First-principles data

With HSE06, we obtain for amorphous In-Mg-Zn-O (In:Mg:Zn = 3:1:2) (remark: a learned potential made the glass; not checked against measurements) a mean effective mass of electrons of 0.252 m0.